DFT results

r2SCAN+U run on MnYbF5 (space group C2/c) finished: magnetisation = 0.44 T